- LiI3 [P-62c]: r2SCAN+D4 net moment 0.00 μB/atom
- Lu2ZrSe4 [Cmmm]: r2SCAN+rVV10 (remark: the magnetic order is undecided) net moment 0.00 μB/atom
- Be4NaP3 [R-3m]: r2SCAN+rVV10 net moment 0.00 μB/atom
- Sn4Ca [Cmmm]: r2SCAN net moment 0.00 μB/atom
- Li2ZnSiS4 [I-4]: HSE06 net moment 0.00 μB/atom
- SrNi2B2C [I4/mmm]: r2SCAN net moment 0.00 μB/atom
- rutile TiO2 [P42/mnm]: vdW-DF3-opt2 net moment 0.00 μB/atom
- KZnScTe3 [Amm2]: r2SCAN net moment 0.00 μB/atom
- IrMg2H6 [Fm-3m]: r2SCAN net moment 0.00 μB/atom
- PtPdS2 [Pmmm]: r2SCAN net moment 0.00 μB/atom
- AlMgSi [Cmcm]: r2SCAN net moment 0.00 μB/atom
- Y4P3 [Pm-3m]: r2SCAN net moment 0.00 μB/atom
- CaTcH8 [I4mm]: r2SCAN net moment 0.00 μB/atom
- PdBiI [P2_13]: r2SCAN net moment 0.00 μB/atom
- Cu2CdSiO4 [C222]: HSE06 net moment 0.00 μB/atom
- CsGe2I5 [Cmm2]: vdW-DF-cx net moment 0.00 μB/atom